Simulation summary

Stillinger-Weber (force field) predicts that orthorhombic ordered Cd₀.₂Hg₀.₂Zn₀.₆Se (#44) has a lowest zone-center optical phonon frequency (negative if imaginary) of 42.31 cm⁻¹.
PET-OMat-S (machine-learned potential) gives Sr3As2 (P-3m1) (remark: doubtful: it relaxed to a cell whose proportions differ from the given one's by over 8%) a lowest zone-center optical phonon frequency (negative if imaginary) of 78.35 cm⁻¹.